{"formula": "(001) monoclinic titanium aluminide surface", "sg": "C2/m, No. 12", "case": "17.3-Å-thick slab", "xc": "DFT (LDA)", "remark": "doubtful: it includes the strain energy of another functional's geometry", "surface energy [J/m2]": 2.53}